Q: What does DFT (PBEsol) give for NiCu2Si (space group I-4m2) (remark: without LO-TO splitting)?
A: The highest phonon wavenumber at q = 0 (without LO–TO splitting) is 294 cm⁻¹.

Q: What does r2SCAN meta-GGA give for the (11-20) surface of PtAg2Cu3 (space group R3m) (thickness t = 8.1 Å)?
A: The E_vac − EF is 4.41 eV.

Q: What does HISS give for a two-dimensional crystal of LaH2Cl (space group R-3m) (1L)?
A: The electron affinity (EA) is 3.41 eV.

Q: What does PBEsol+U give for the (100) surface of Rb2CrCl4 (space group I4/mmm) (thickness t = 9.9 Å) (remark: doubtful: it includes the strain energy of another functional's geometry)?
A: The γ_surf is 0.17 J/m^2.